{"formula": "Sc2SnC", "sg": "P63/mmc", "xc": "r²SCAN", "shear modulus [GPa]": 68.5, "Young's modulus of elasticity [GPa]": 168, "Poisson's ratio": 0.22, "crystallographic density Dx [g/cm^3]": 5.02, "hydrostatic bulk modulus [GPa]": 100, "universal anisotropy factor AU": 0.04}
{"formula": "CsLi₂BS₃", "sg": "#62", "xc": "r²SCAN", "shear modulus [GPa]": 12.3, "Young's modulus of elasticity [GPa]": 31.5, "Poisson's ratio": 0.28, "crystallographic density Dx [g/cm^3]": 2.60, "hydrostatic bulk modulus [GPa]": 23.5, "universal anisotropy factor AU": 0.55}
{"formula": "Sc₄Ir₂ZnGa", "sg": "#166", "xc": "r²SCAN", "shear modulus [GPa]": 52.7, "Young's modulus of elasticity [GPa]": 139, "Poisson's ratio": 0.32, "crystallographic density Dx [g/cm^3]": 8.33, "hydrostatic bulk modulus [GPa]": 129, "universal anisotropy factor AU": 0.38}
{"formula": "Cu₂Mn₃O₈", "sg": "#12", "xc": "r2SCAN+U", "shear modulus [GPa]": 74.3, "Young's modulus of elasticity [GPa]": 193, "Poisson's ratio": 0.30, "crystallographic density Dx [g/cm^3]": 5.33, "hydrostatic bulk modulus [GPa]": 154, "universal anisotropy factor AU": 0.97, "expt.": "density = 5.23 g/cm³ (monoclinic, single crystal, directly measured density, not X-ray)"}
{"formula": "K2Cr2US6", "sg": "C2/m", "xc": "r²SCAN", "shear modulus [GPa]": 23.1, "Young's modulus of elasticity [GPa]": 58.7, "Poisson's ratio": 0.27, "crystallographic density Dx [g/cm^3]": 3.86, "hydrostatic bulk modulus [GPa]": 42.2, "universal anisotropy factor AU": 1.0}
{"formula": "Cd3ZnO4", "sg": "Cmmm", "xc": "r²SCAN", "shear modulus [GPa]": 51.0, "Young's modulus of elasticity [GPa]": 137, "Poisson's ratio": 0.34, "crystallographic density Dx [g/cm^3]": 7.90, "hydrostatic bulk modulus [GPa]": 140, "universal anisotropy factor AU": 0.23}
{"formula": "ZrZn3", "sg": "P63/mmc", "xc": "r²SCAN", "shear modulus [GPa]": 42.8, "Young's modulus of elasticity [GPa]": 114, "Poisson's ratio": 0.33, "crystallographic density Dx [g/cm^3]": 7.45, "hydrostatic bulk modulus [GPa]": 112, "universal anisotropy factor AU": 0.63}
{"formula": "Na₂PbBr₄", "sg": "#65", "xc": "r2SCAN+rVV10", "shear modulus [GPa]": 9.6, "Young's modulus of elasticity [GPa]": 24.1, "Poisson's ratio": 0.26, "crystallographic density Dx [g/cm^3]": 4.49, "hydrostatic bulk modulus [GPa]": 16.4, "universal anisotropy factor AU": 0.30}
{"formula": "Mn₅Cr₃O₁₆", "sg": "#8", "xc": "r2SCAN+U", "shear modulus [GPa]": 86.7, "Young's modulus of elasticity [GPa]": 217, "Poisson's ratio": 0.25, "crystallographic density Dx [g/cm^3]": 4.65, "hydrostatic bulk modulus [GPa]": 144, "universal anisotropy factor AU": 0.17}
{"formula": "Sc(NH3)Br3", "sg": "P-1", "xc": "r2SCAN+rVV10", "shear modulus [GPa]": 6.0, "Young's modulus of elasticity [GPa]": 15.8, "Poisson's ratio": 0.32, "crystallographic density Dx [g/cm^3]": 3.28, "hydrostatic bulk modulus [GPa]": 13.6, "universal anisotropy factor AU": 3.4}
{"formula": "AlPS4", "sg": "I-4", "xc": "r²SCAN", "shear modulus [GPa]": 18.2, "Young's modulus of elasticity [GPa]": 44.5, "Poisson's ratio": 0.22, "crystallographic density Dx [g/cm^3]": 2.26, "hydrostatic bulk modulus [GPa]": 25.6, "universal anisotropy factor AU": 2.1}
{"formula": "imiterite (Ag₂HgS₂)", "sg": "#14", "xc": "r²SCAN", "shear modulus [GPa]": 13.4, "Young's modulus of elasticity [GPa]": 37.3, "Poisson's ratio": 0.40, "crystallographic density Dx [g/cm^3]": 7.69, "hydrostatic bulk modulus [GPa]": 56.4, "universal anisotropy factor AU": 1.4, "expt.": "density = 7.846 g/cm³ (imiterite, calculated from cell, X-ray)"}
{"formula": "Mg₂Au₂Zn", "sg": "#71", "xc": "r²SCAN", "shear modulus [GPa]": 22.6, "Young's modulus of elasticity [GPa]": 62.4, "Poisson's ratio": 0.38, "crystallographic density Dx [g/cm^3]": 9.12, "hydrostatic bulk modulus [GPa]": 82.0, "universal anisotropy factor AU": 1.9}
{"formula": "CaRh₆GeAs₃", "sg": "#187", "xc": "r²SCAN", "shear modulus [GPa]": 71.3, "Young's modulus of elasticity [GPa]": 190, "Poisson's ratio": 0.33, "crystallographic density Dx [g/cm^3]": 9.32, "hydrostatic bulk modulus [GPa]": 186, "universal anisotropy factor AU": 0.14}
{"formula": "LaRhGe₃", "sg": "#107", "xc": "r²SCAN", "shear modulus [GPa]": 51.1, "Young's modulus of elasticity [GPa]": 132, "Poisson's ratio": 0.29, "crystallographic density Dx [g/cm^3]": 7.69, "hydrostatic bulk modulus [GPa]": 105, "universal anisotropy factor AU": 0.03}
{"formula": "Hf₃Ta₂Ge₃", "sg": "#193", "xc": "r²SCAN", "shear modulus [GPa]": 69.5, "Young's modulus of elasticity [GPa]": 183, "Poisson's ratio": 0.31, "crystallographic density Dx [g/cm^3]": 12.9, "hydrostatic bulk modulus [GPa]": 163, "universal anisotropy factor AU": 0.99}
{"formula": "Ti₃Nb₃Sb₂", "sg": "#25", "xc": "r²SCAN", "shear modulus [GPa]": 41.3, "Young's modulus of elasticity [GPa]": 113, "Poisson's ratio": 0.37, "crystallographic density Dx [g/cm^3]": 7.66, "hydrostatic bulk modulus [GPa]": 147, "universal anisotropy factor AU": 1.3}
{"formula": "La₂TaIr₄Si₃", "sg": "#115", "xc": "r²SCAN", "shear modulus [GPa]": 60.6, "Young's modulus of elasticity [GPa]": 163, "Poisson's ratio": 0.34, "crystallographic density Dx [g/cm^3]": 11.9, "hydrostatic bulk modulus [GPa]": 175, "universal anisotropy factor AU": 0.50}
{"formula": "BiTiRuO₆", "sg": "#149", "xc": "r²SCAN", "shear modulus [GPa]": 66.8, "Young's modulus of elasticity [GPa]": 174, "Poisson's ratio": 0.30, "crystallographic density Dx [g/cm^3]": 6.63, "hydrostatic bulk modulus [GPa]": 143, "universal anisotropy factor AU": 0.61}
{"formula": "Ti₂NiPt", "sg": "#59", "xc": "r²SCAN", "shear modulus [GPa]": 48.6, "Young's modulus of elasticity [GPa]": 133, "Poisson's ratio": 0.37, "crystallographic density Dx [g/cm^3]": 9.73, "hydrostatic bulk modulus [GPa]": 171, "universal anisotropy factor AU": 4.7}
{"formula": "In", "sg": "P63/mmc", "xc": "r²SCAN", "shear modulus [GPa]": 3.8, "Young's modulus of elasticity [GPa]": 11.2, "Poisson's ratio": 0.46, "crystallographic density Dx [g/cm^3]": 7.25, "hydrostatic bulk modulus [GPa]": 41.7, "universal anisotropy factor AU": 0.90, "expt.": "In (I4/mmm): shear modulus = 3.7 GPa, Young's modulus = 10.8 GPa (in tension), Poisson's ratio = 0.46 (298 K); In (face-centred tetragonal, I4/mmm): density = 7.31 g/cm³ (293 K); In (fct, I4/mmm): bulk modulus = 41.1 GPa"}
{"formula": "Ti₂TaGe₂", "sg": "#127", "xc": "r²SCAN", "shear modulus [GPa]": 97.8, "Young's modulus of elasticity [GPa]": 245, "Poisson's ratio": 0.25, "crystallographic density Dx [g/cm^3]": 8.75, "hydrostatic bulk modulus [GPa]": 160, "universal anisotropy factor AU": 0.23}
{"formula": "Ni4Pt5", "sg": "P1", "xc": "r²SCAN", "shear modulus [GPa]": 81.9, "Young's modulus of elasticity [GPa]": 219, "Poisson's ratio": 0.34, "crystallographic density Dx [g/cm^3]": 16.5, "hydrostatic bulk modulus [GPa]": 222, "universal anisotropy factor AU": 0.65}
{"formula": "LaTe₂S", "sg": "#63", "xc": "r2SCAN+rVV10", "shear modulus [GPa]": 27.5, "Young's modulus of elasticity [GPa]": 69.3, "Poisson's ratio": 0.26, "crystallographic density Dx [g/cm^3]": 6.17, "hydrostatic bulk modulus [GPa]": 42.2, "universal anisotropy factor AU": 2.1}